crystal & symmetry & system & method & result \\
\hline
SrCaSSe & R3m, rhombohedral & - & HSE & calculated minimum direct band gap 3.891 eV \\
ordered Ta0.5Nb0.5W & Pm, monoclinic & - & HSE12s & density of states within about 0.2 eV of the Fermi energy 0.676 states/eV per atom; mean Fermi velocity ⟨v_F⟩ 5.697 10⁵ m/s \\
ordered Al0.75Ga0.25P & Amm2, orthorhombic & - & r²SCAN & average distance d_avg from Ga to the 4 nearest atoms 2.373 Å \\
CuCdGaTe3 & Cm & - & MACE-MPA-0 (machine-learned potential) & mean atomic volume 31.0 Å³/atom \\
SbSeCl & C2/m, monoclinic & biaxial ε_∥ = +1%, (100) plane & r2SCAN+rVV10 & mean atomic volume 27.7 Å³/atom \\
FeGa2Si (iron gallium silicide) & P63/mmc, hexagonal & - & WC & calculated band-gap energy 0.00 eV \\
Tl2PbI2Cl2 & Cm, monoclinic & - & SevenNet-0 (machine-learned potential) & Debye temperature derived from elastic moduli 64.76 K \\
BaNiZnAs2 (barium nickel zinc arsenide) & I-4m2, tetragonal & - & HISS+SOC & density of states within about 0.2 eV of the Fermi energy 0.482 states/eV per atom \\